Computed values

Task: estimate the PBEsol ΔSCF on r2SCAN geometries result for a Hf atom (bonded to 7 O at 2.05 to 2.81 Å and 1 N at 2.82 Å; bonded to the added O; 2.8 Å into the amorphous HfO2 from the electrode's outer plane) at interstitial O (1.7 Å into the amorphous HfO2 from the electrode's outer plane) in a stack of TiN(001)/a-HfO₂/TiN(001) stack (remark: atoms' shifts narrowly missed their lab check; one small model of the interface; the stack has a lower, rebuilt form; includes a wider rearrangement of the stack; atoms move off their sites; the oxide's binding energies are probably too high).
Answer: difference of the Hf 4f binding energy from that of gaseous HfF4 (the solid's counted from the Fermi level, and the gas's from the vacuum level) -8.07 eV